1. (10$\bar{1}$0)-oriented NiAs-type NiS surface, 5.9-Å-thick slab: PBEsol work function 5.4 eV
2. zinc-blende CuCl (F-43m), (110) surface, 9.4 Å film: r²SCAN electron affinity 3.9 eV